{"formula": "BeO", "sg": "No. 136", "case": "at 10 GPa", "measured": "BeO (P63mc) at ambient pressure: band gap 10.5 eV (300 K, average over anisotropy)", "xc": "TASK", "computed direct gap E_g,dir [eV]": 9.975}
{"formula": "MgHg3SSe2Te", "sg": "No. 8", "case": "-1.2% (100) biaxial strain", "xc": "HSE06 hybrid DFT", "computed direct gap E_g,dir [eV]": 0.870, "total energy per atom referenced to zero strain [meV per atom]": 2.307, "mean biaxial stress (tension positive) [GPa]": -1.047}
{"formula": "pyrite-type PtP2", "sg": "No. 205", "xc": "HSE06 hybrid DFT", "computed direct gap E_g,dir [eV]": 2.185}
{"formula": "Pb3SnSTe3", "sg": "No. 160", "case": "uniaxial strain ∥ [0001]: +1%", "xc": "DFT (PBEsol)", "computed direct gap E_g,dir [eV]": 0.352}
{"formula": "Al2Se5", "sg": "I4/m", "xc": "SOGGA11-X", "computed direct gap E_g,dir [eV]": 4.111}
{"formula": "Ga2Al2PAs3", "sg": "No. 156", "xc": "TASK", "computed direct gap E_g,dir [eV]": 2.192}
{"formula": "K3F2Br", "sg": "No. 71", "case": "uniaxial strain ∥ [100]: +4.5%", "xc": "DD-r²SCANH", "computed direct gap E_g,dir [eV]": 8.421}
{"formula": "Ag2H6N2IBr", "sg": "No. 6", "xc": "DFT (PBEsol)", "computed direct gap E_g,dir [eV]": 2.301}
{"formula": "8H-ZnS", "sg": "P63mc", "case": "-3.6% biaxial strain in the (10-10) plane", "measured": "unstrained ZnS (8H, P63mc): band gap 3.83 eV", "xc": "HSE06 hybrid DFT", "computed direct gap E_g,dir [eV]": 3.352, "total energy per atom referenced to zero strain [meV per atom]": 22.45, "mean biaxial stress (tension positive) [GPa]": -5.093}
{"formula": "BaTa2O6", "sg": "No. 162", "case": "+3% (11-20) biaxial strain", "measured": "unstrained BaTa2O6 (tetragonal, P4/mbm): band gap 3.8 eV", "xc": "DFT (PBEsol)", "computed direct gap E_g,dir [eV]": 4.458}
{"formula": "Al6As5Sb", "sg": "No. 25", "case": "same cell size and shape as Ga6As5Sb", "xc": "DFT (PBEsol)", "computed direct gap E_g,dir [eV]": 0.740}
{"formula": "Pb2GeSiS8", "sg": "No. 12", "xc": "r2SCAN meta-GGA", "remark": "doubtful: the gap is so narrow that the bands may be crossed or inverted", "computed direct gap E_g,dir [eV]": 0.264}
{"formula": "MgCdSi2P4", "sg": "No. 82", "xc": "HISS", "computed direct gap E_g,dir [eV]": 2.386, "harmonic mean of the directional hole effective masses [m₀]": 0.372, "G_VRH [GPa]": 44.52, "VRH Young's modulus [GPa]": 114.2, "C11 [GPa]": 137.4, "C12 [GPa]": 61.32}
{"formula": "ordered ZnS0.5Se0.5", "sg": "No. 160", "xc": "optB88-vdW", "computed direct gap E_g,dir [eV]": 1.396}
{"formula": "TlBr2I", "sg": "P63/mmc", "xc": "DFT (PBEsol)", "computed direct gap E_g,dir [eV]": 1.694}
{"formula": "Sr2Zn3O5", "sg": "No. 71", "xc": "HISS", "computed direct gap E_g,dir [eV]": 3.107, "harmonic mean of the directional hole effective masses [m₀]": 1.200}